Simulation summary

Q: What does r2SCAN give for CFe2HfSi [Cmcm]?
A: The formation energy per atom is -0.40 eV/atom.

Q: What does r2SCAN+U shifted to the HSE06 gap give for CrFMoO4 [P4/nmm]?
A: The refractive index n (λ → ∞) is 2.04, the clamped-ion dielectric permittivity ε(∞) is 4.18, the index of refraction at 589 nm is 2.11, the double refraction at long wavelengths is 0.209, the birefringence Δn at 589 nm is 0.239 and the Abbe's number is 23.